Calculated properties

[r²SCAN+SOC] Ag2 P1 Rb1 S4 in I-42m: me* = 0.26 m_e
[DFT-HSE06] As1 N4 O4 Sb3 in P1: me* = 0.49 m_e